Computed values

## GaB4As3PSb [P1], -2.4% strain along [100], no Poisson relaxation
SevenNet-l3i5 (machine-learned potential) results
energy difference ΔE with respect to the unstrained lattice: 4.967 meV/atom
uniaxial stress (+ tensile, − compressive): -4.370 GPa

## BaAu2O4 [I41/a], uniaxial strain ∥ [001]: -1.2%
r2SCAN meta-GGA results
energy difference ΔE with respect to the unstrained lattice: 1.118 meV/atom
uniaxial stress (+ tensile, − compressive): -1.934 GPa

## ordered In0.25Ga0.75P0.25As0.75 [R3m], uniaxial strain ∥ [1-100]: +1%
DFT (PBEsol) results
energy difference ΔE with respect to the unstrained lattice: 0.712 meV/atom
uniaxial stress (+ tensile, − compressive): 0.990 GPa

## Ba2LaTaO6 [R-3], (10-10) in-plane biaxial strain of +2.4%, no out-of-plane cell relaxation
MACE-MPA-0 (machine-learned potential) results
energy difference ΔE with respect to the unstrained lattice: 14.69 meV/atom
average of the two in-plane principal stresses (tension taken as positive): 5.742 GPa

## ordered AlTlS0.5Se1.5 [P3m1], (0001) in-plane biaxial strain of -3%, no out-of-plane cell relaxation
WC results
energy difference ΔE with respect to the unstrained lattice: 19.32 meV/atom
average of the two in-plane principal stresses (tension taken as positive): -4.768 GPa

## LaPtSbO6 [P312], -0.8% equibiaxial strain in (0001)
r2SCAN meta-GGA results
energy difference ΔE with respect to the unstrained lattice: 1.447 meV/atom
average of the two in-plane principal stresses (tension taken as positive): -2.086 GPa

## HgZnSSe [P3m1], +3% biaxial strain in the (0001) plane, other dimensions held
optPBE-vdW results
energy difference ΔE with respect to the unstrained lattice: 13.45 meV/atom
average of the two in-plane principal stresses (tension taken as positive): 2.742 GPa

## fluorite-type PtIn2, -2.4% equibiaxial strain in (111)
PET-OMAD-S (machine-learned potential) results
energy difference ΔE with respect to the unstrained lattice: 9.422 meV/atom
average of the two in-plane principal stresses (tension taken as positive): -2.836 GPa

## In2AlBAs4 [Amm2], +0.75% biaxial strain in the (001) plane
DFT-LDA results
energy difference ΔE with respect to the unstrained lattice: 0.759 meV/atom
average of the two in-plane principal stresses (tension taken as positive): 0.757 GPa

## ZnTe [F-43m], uniaxial strain ∥ [111]: +1.5%
LDA+SOC results
energy difference ΔE with respect to the unstrained lattice: 1.615 meV/atom
uniaxial stress (+ tensile, − compressive): 1.282 GPa

## GePTe3 [R-3], +3% equibiaxial strain in (0001)
rVV10 results
energy difference ΔE with respect to the unstrained lattice: 11.19 meV/atom
average of the two in-plane principal stresses (tension taken as positive): 1.866 GPa

## PdCu2 [C2/m], uniaxial strain ∥ [100]: +2.4%
MEAM (force field) results
energy difference ΔE with respect to the unstrained lattice: 2.278 meV/atom
uniaxial stress (+ tensile, − compressive): 2.457 GPa

## Rb2SCl6 [Fm-3m], +1% strain along [111], no Poisson relaxation
PBEsol+D3(BJ) results
energy difference ΔE with respect to the unstrained lattice: 0.292 meV/atom
uniaxial stress (+ tensile, − compressive): 0.370 GPa

## SrLu2S2H4 [I4/mmm], uniaxial strain ∥ [100]: -0.5%
DFT (PBEsol) results
energy difference ΔE with respect to the unstrained lattice: 0.162 meV/atom
uniaxial stress (+ tensile, − compressive): -0.739 GPa

## La2Zn2AsSbO2 [P4mm], +1.6% biaxial strain in the (001) plane
AM05 results
energy difference ΔE with respect to the unstrained lattice: 4.285 meV/atom
average of the two in-plane principal stresses (tension taken as positive): 2.219 GPa

## BeCN2 [I-4m2], +3% biaxial strain in the (001) plane
TM results
energy difference ΔE with respect to the unstrained lattice: 10.04 meV/atom
average of the two in-plane principal stresses (tension taken as positive): 5.346 GPa

## CsRb2At3 [P-3m1], +1% equibiaxial strain in (0001)
AM05 results
energy difference ΔE with respect to the unstrained lattice: 0.318 meV/atom
average of the two in-plane principal stresses (tension taken as positive): 0.099 GPa

## CsSnF2Br [Cm], uniaxial strain ∥ [010]: +1.5%
PBEsol+D3(BJ) results
energy difference ΔE with respect to the unstrained lattice: 0.336 meV/atom
uniaxial stress (+ tensile, − compressive): 0.435 GPa

## kesterite Cu2ZnSnS4, -1.2% equibiaxial strain in (001)
PBEsol+D3(BJ) results
energy difference ΔE with respect to the unstrained lattice: 1.420 meV/atom
average of the two in-plane principal stresses (tension taken as positive): -1.006 GPa

## Cu3TaS3Te [R3m], +2.25% shear strain between [0001] and [1-100]
DFT (PBEsol) results
energy difference ΔE with respect to the unstrained lattice: 1.184 meV/atom
shear component of the stress tensor: 0.795 GPa

## TaMo5 [P2/m], +2% strain along [100], no Poisson relaxation
CHGNet 0.3.0 (machine-learned potential) results
energy difference ΔE with respect to the unstrained lattice: 6.241 meV/atom
uniaxial stress (+ tensile, − compressive): 5.698 GPa

## Föppl-structure LiO, +0.8% equibiaxial strain in (0001)
r2SCAN meta-GGA results
energy difference ΔE with respect to the unstrained lattice: 0.064 meV/atom
average of the two in-plane principal stresses (tension taken as positive): 1.964 GPa

## NbRu2Al [Fm-3m], +1.6% uniaxial strain along [001]
SevenNet-0 (machine-learned potential) results
energy difference ΔE with respect to the unstrained lattice: 1.595 meV/atom
uniaxial stress (+ tensile, − compressive): 2.129 GPa

## GaBP2 [R3m], +2% equibiaxial strain in (0001)
r2SCAN meta-GGA results
energy difference ΔE with respect to the unstrained lattice: 9.612 meV/atom
average of the two in-plane principal stresses (tension taken as positive): 4.747 GPa

## NbN [I41md], (001) in-plane biaxial strain of +2.4%, no out-of-plane cell relaxation
DFT (PBEsol) results
energy difference ΔE with respect to the unstrained lattice: 31.51 meV/atom
average of the two in-plane principal stresses (tension taken as positive): 18.96 GPa

## K2NiF4-type Ca2SiO4, uniaxial strain ∥ [110]: +2.4%
rigid-ion Morse (force field) results
energy difference ΔE with respect to the unstrained lattice: 4.629 meV/atom
uniaxial stress (+ tensile, − compressive): 5.392 GPa

## LaCuO2 [P63/mmc], (0001) in-plane biaxial strain of +1%, no out-of-plane cell relaxation
r2SCAN meta-GGA results
energy difference ΔE with respect to the unstrained lattice: 2.268 meV/atom
average of the two in-plane principal stresses (tension taken as positive): 2.239 GPa

## CdGa2O4 [P-42m], +2.4% equibiaxial strain in (001)
DFT (PBEsol) results
energy difference ΔE with respect to the unstrained lattice: 6.753 meV/atom
average of the two in-plane principal stresses (tension taken as positive): 3.131 GPa

## Zn6TiO8 [Fm-3m], uniaxial strain ∥ [111]: -1.5%
DFT (PBEsol) results
energy difference ΔE with respect to the unstrained lattice: 1.309 meV/atom
uniaxial stress (+ tensile, − compressive): -2.707 GPa

## cubic Cs2AgBiBr6, +1.5% equibiaxial strain in (001)
r2SCAN meta-GGA results
energy difference ΔE with respect to the unstrained lattice: 1.947 meV/atom
average of the two in-plane principal stresses (tension taken as positive): 0.582 GPa

## L12 Pt3Ag [Pm-3m], +2.4% biaxial strain in the (001) plane
DFT (PBEsol) results
remark: doubtful
energy difference ΔE with respect to the unstrained lattice: 9.912 meV/atom

## half-Heusler TaFeSb [F-43m], +0.8% equibiaxial strain in (111)
DFT (PBEsol) results
energy difference ΔE with respect to the unstrained lattice: 2.028 meV/atom
average of the two in-plane principal stresses (tension taken as positive): 2.440 GPa